* VNbO₄ (C2/c, no. 15): LAK maximum site-projected spin moment 1.770 Bohr magnetons
* CdGd₃O (R3̄m, no. 166), uniaxial strain ∥ [0001]: -2%: GGA-PBEsol maximum site-projected spin moment 6.938 Bohr magnetons, ΔE vs. the undeformed cell 3.107 meV per atom, uniaxial tensile stress (negative in compression) -2.297 GPa